Compound & Space group & Case & Method & p-projected spin magnetization within the atom's PAW sphere [electrons] \\
\hline
HfZrO4 & Pc & N on O's site next to Sr on Hf's site, polar orthorhombic phase, Hf and Zr in alternate (001) planes, charge +2, spin 1/2, on the O site with 2 Hf and 1 Zr at a mean 2.11 Å, about C1 symmetry, nucleus: O with 1 N at 1.32 Å, 1 Hf at 2.17 Å, 1 Zr at 2.44 Å and 1 Sr at 2.49 Å, 1.32 Å from the atom with the most spin & HSE06 & 0.136 \\